r2SCAN predicts that a cadmium dopant on a magnesium site (CdMg) in ordered Mg<sub>0.25</sub>Zn<sub>0.75</sub>Se (P-43m) (ordered alloy) has a minimum Cd–Se interatomic distance in charge state 0 of 2.63 Å and a cadmium displacement from the lattice site in the 0 charge state of 0.00 Å.